Calculated properties

When SnS-structured monolayer GeS (at -4% biaxial strain, relaxed from a polar start) is calculated with HSE06 on r2SCAN+rVV10 geometries (remark: not checked against measurements), the valence band maximum relative to the vacuum above (at 0.78 of the way from Γ to X) is -5.301 eV and the CBM energy at the Γ point referenced to the top-surface vacuum level is -3.379 eV.

We ran DFT (LDA) on 2L MoSe₂ (3R, AbA/BcB) (at -4% biaxial strain, sites lettered from the bottom, anions in capitals) (remark: not checked against measurements) and found that its VBM relative to the vacuum level above is -5.412 eV and its EC − E_vac,top is -4.314 eV.